DFT results

Compound; Symmetry; Case; Theory; Result
Sn2Ge2S3Se; #8; (001) in-plane biaxial strain of +2%; DFT-LDA; "ΔE vs. the undeformed cell 4.636 meV per atom; direction-averaged in-plane stress σ_ip (positive for tension) 1.684 GPa"
BiLa3Sc4O12; #1; (001) in-plane biaxial strain of +1%; DFT (r2SCAN); "ΔE vs. the undeformed cell 1.921 meV per atom; direction-averaged in-plane stress σ_ip (positive for tension) 2.271 GPa"
KRbBr2F2; #63; (100)-plane biaxial strain: +3%, cell clamped out of plane; PBEsol+D3(BJ); "ΔE vs. the undeformed cell 9.572 meV per atom; direction-averaged in-plane stress σ_ip (positive for tension) 1.973 GPa"
Sc3InN4; Pmmm; +1.2% biaxial strain in the (010) plane; DFT (r2SCAN); "ΔE vs. the undeformed cell 3.841 meV per atom; direction-averaged in-plane stress σ_ip (positive for tension) 4.475 GPa"
PbHgSe2; #115; (110) in-plane biaxial strain of +3%; DFT-LDA; "ΔE vs. the undeformed cell 2.388 meV per atom; direction-averaged in-plane stress σ_ip (positive for tension) 0.370 GPa"
Tl2PdCl3Br; Amm2; -1.6% uniaxial strain along [001]; MACE-MPA-0 (machine-learned potential); "ΔE vs. the undeformed cell 0.339 meV per atom; longitudinal stress in uniaxial tension (+) or compression (−) -0.193 GPa"
Nb; #229; (001) in-plane biaxial strain of -1%; EAM (force field); "ΔE vs. the undeformed cell 2.693 meV per atom; direction-averaged in-plane stress σ_ip (positive for tension) -2.445 GPa"
ZnO; F-43m; +3.38% shear strain between [001] and [110]; rigid-ion Morse (force field); "ΔE vs. the undeformed cell 2.865 meV per atom; shear stress component 2.333 GPa"